Within LAK + Landauer transport, the asymmetric 22.6° grain boundary (13 -11 3)/(7 13 -9) (Σ13) in fcc Ir (remark: the same calculation in r2SCAN missed its lab check) is found to have a specific resistance (resistance × area) of 0.579 fΩ m², an average reflection probability R for electrons incident from the (13 1̄1 3) grain of 53.5 %, an average reflection probability R for electrons incident from the (7 13 9̄) grain of 52.5 % and a Landauer conductance per unit area of 0.9153 ×10¹⁵ S/m².
Within LAK + Landauer transport, the (101̄1)[12̄10] symmetric tilt GB in hcp Zr (remark: the same calculation in r2SCAN missed its lab check) is found to have a specific resistance (resistance × area) of 2.63 fΩ m², a mean electron reflection probability of 56.5 % and a Landauer conductance per unit area of 0.2147 ×10¹⁵ S/m².
Within PBEsol + Landauer transport, a melt-quenched Ta₃SiN₂ film of about 10 Å thickness between two fcc Rh(111) crystals (lowest total energy of 3 small trial structures, bottom layer first, close-packed directions parallel, both leads aligned with one another) (remark: the same calculation in r2SCAN missed its lab check on sharp joins of pure metals; a learned potential made the glass) is found to have a specific resistance (resistance × area) of 2.97 fΩ m², a mean electron reflection probability of 86.7 % and a Landauer conductance per unit area of 0.2921 ×10¹⁵ S/m².
Within LAK + Landauer transport, the Li-rich antiphase boundary on (1 0 1) with displacement vector 1/2[1 -1 0] in L12 Al3Li (remark: the same calculation in r2SCAN missed its lab check on pure metals' clean boundaries) is found to have a specific resistance (resistance × area) of 0.447 fΩ m², a mean electron reflection probability of 28.9 % and a Landauer conductance per unit area of 0.6452 ×10¹⁵ S/m².
Within r2SCAN + Landauer transport, the asymmetric 51.7° grain boundary (6 -8 5)/(2 0 -1) (Σ25) in fluorite NiSi2 (remark: this method missed its lab check on pure metals' clean boundaries) is found to have a specific resistance (resistance × area) of 3.09 fΩ m², an average reflection probability R for electrons incident from the (6 8̄ 5) grain of 64.2 %, an average reflection probability R for electrons incident from the (2 0 1̄) grain of 61.8 % and a Landauer conductance per unit area of 0.2037 ×10¹⁵ S/m².
the twin boundary on (312) in C11b MoSi₂ was studied in PBEsol + Landauer transport (remark: the same calculation in r2SCAN missed its lab check on pure metals' clean boundaries; sensitive to the cell, as the crystal has few channels), where its specific resistance (resistance × area) equals 7.30 fΩ m², its mean electron reflection probability equals 49.0 % and its Landauer conductance per unit area equals 0.06720 ×10¹⁵ S/m².
the (1 2 1) APB with antiphase vector 1/2[1 1̄ 1] in NiAl (CsCl prototype) was studied in LAK + Landauer transport (remark: the same calculation in r2SCAN missed its lab check on pure metals' clean boundaries), where its specific resistance (resistance × area) equals 0.203 fΩ m², its mean electron reflection probability equals 17.5 % and its Landauer conductance per unit area equals 0.8611 ×10¹⁵ S/m².
the Σ37 (750)[001] symmetric tilt grain boundary in fcc Rh was studied in LAK + Landauer transport (remark: the same calculation in r2SCAN missed its lab check), where its specific resistance (resistance × area) equals 0.233 fΩ m², its mean electron reflection probability equals 35.4 % and its Landauer conductance per unit area equals 1.524 ×10¹⁵ S/m².